Calculated properties

HSE06 on r2SCAN geometries run on amorphous InGaZnO4 quenched at 270 K/ps, O atom (bonded to 3 In; 2.77 Å from the defect) at an O vacancy holding one H (charge +1; as H on metal; the missing O was bonded to 2 In, 1 Ga and 1 Zn; nearest metals Ga at 1.8 Å, In at 2.2 Å, In at 2.3 Å, Zn at 2.4 Å and In at 3.6 Å) (remark: such values missed their lab check; a learned potential made the glass; the sign means little, as η is near 1) finished: C_Q (e²qQ/h) of ¹⁷O = -4.39 MHz